First-principles data

shorted metal-ferroelectric-metal structure of Pca2_1 ZrO₂(001) with W(110) as top and bottom electrodes, 8 cation planes thick, bcc W strained to fit the film, abrupt single-domain model, polarization counted from cubic fluorite, with 1/2 O removed and 1/2 N added for each outermost cation at its top interface, polarized toward the top interface by RPBE on r2SCAN+rVV10 geometries (remark: not checked against measurements) => out-of-plane electric field in the film (negative when opposite to the polarization) -0.9 MV/cm
α-quartz germanium dioxide, Ge vacancy adjacent to a H interstitial (V_Ge–Hᵢ), charge -1, C1 symmetry, local vibrational mode: the 2nd highest of 5, a bend or wag of H across its bond to O by r2SCAN => Δω_harm (¹⁶O → ¹⁸O at an O site 1.02 Å from the defect H) -4.7 cm-1
amorphous SiO₂ with a surface concentration of 1.4 free –OH sites/nm², etch step (*O)3Si(OH) + HF(g) → (*O)3SiF + H2O(g) (HF replacing OH), at the Si that starts bonded to O at 1.62, O at 1.64, O at 1.64 and O at 1.66 Å, whose 1.62 Å bond breaks, 1.45 nm² cell by HSE06-D3(BJ)//r2SCAN+rVV10 (remark: r2SCAN+rVV10 missed its lab check on barriers; one patch of a glass that a learned potential made; one site of one small amorphous model; other bonds change too; the surface is metastable, as it has a lower form) => activation energy Ea with respect to the adsorbed reactant state 1.28 eV
bare, unpassivated (-111) surface of the monoclinic polymorph of HfO₂, reacted SiI4 (split into I3Si (on Hf and O) and I (on Hf)), coverage 0.76 per nm² by r2SCAN on r2SCAN+rVV10 geometries (remark: other products may be lower) => adsorbate-induced vacuum level shift relative to the adsorbate-free surface -0.03 eV
one In_N substitutional defect at 2.4 Å depth under the ε-TaN(10-11) surface with N termination by rev-vdW-DF2 (remark: this method missed its lab check on pure metals; metastable, as a structure with a displaced host atom lies over 1 eV lower; reference state: metastable, as a structure with a displaced host atom lies over 1 eV lower) => E_segr from a like site at 4.8 Å depth to this site (negative if exothermic) -1.02 eV
O-modified TiN(100) (N → 2 O, 5.6 per nm²), initially bare, recoil ejection of TiO from the surface, kick along the outward normal to the group TiO as a whole with ligands that it shared with its neighbours, which has 3 Ti-N, 2 Ti-O and 1 O-Ti bonds to the surface and whose Ti lies 1.77 Å below the highest atom, 0.71 nm² cell at 0 K by r2SCAN => mean Ti–N anchoring bond length, pre-kick 2.20 Å, mean Ti–O anchoring bond length, pre-kick 2.02 Å, O–Ti bond length to the surface before the recoil 1.95 Å, length of the group's internal Ti-O bond before the kick 1.77 Å, total Bader charge of the group before recoil 0.98 e, atoms-in-molecules (AIM) charge on the kicked Ti before the impulse 2.03 e
otherwise H-covered Si(110), band of the umbrella of GeH3 bonded to Ge (2 modes per cell) at the reacting site after the step Ge2H6(g) → GeH3* + GeH3* (at two bonded surface atoms (bare Ge and bare Ge)), 1.3 nm² cell by PBEsol (remark: the product may have lower forms) => intensity-weighted ⟨ν̃_harm⟩ 728 cm-1
isolated Ti adatom at the A-type step (square microfacet) of Pt(111) by transition-state theory on RPBE with PBEsol's prefactor (remark: the same calculation in r2SCAN+rVV10 missed its lab check on barriers) => per-path rate constant for hopping along the foot of the step at 25 °C 0.21 s⁻¹, per-path rate constant for hopping along the foot of the step at 100 °C 110 s⁻¹, per-path rate constant for hopping along the foot of the step at 250 °C 130000 s⁻¹, per-path rate constant for hopping along the foot of the step at 400 °C 6.5e+06 s⁻¹